Computed values

Calculations on a surface Ru atom (bonded to H and 9 Ru; level with the adsorbate-free surface's top heavy atom) beside intact adsorbed W(NtBu)2(NMe2)2 on bare Ru(0001) (coverage 0.63 per nm²) with r2SCAN+rVV10 (remark: partly dissociated, with a bond stretched by over 18%; at best metastable, as a reacted form is lower) yield a Ru-H bond distance of 2.04 Å, a minimum bond distance r_min(Ru–Ru) of 2.56 Å and a maximum Ru–Ru bond length of 2.75 Å.